Calculated properties

crystal & system & functional & remark & result \\
\hline
α-quartz SiO2(10-10) with 7.6 vicinal silanols per nm² & recoil ejection of H from the surface, T = 0 K, cell area A = 1.31 nm², outward recoil ⊥ surface, outermost H bound to 1 surface O & r²SCAN & not checked against measurements & frozen-atom removal energy (to take neutral H far away with every atom frozen) 5.77 eV \\
am-InGaZnO4 & O atom (bonded to 2 In, 1 Ga and 1 Zn at 1.89 to 2.27 Å), defect-free, melt-quenched sample 7 & HSE06 on r2SCAN geometries & such values missed their lab check; a learned potential made the glass & quadrupole coupling C_Q of ¹⁷O -1.71 MHz \\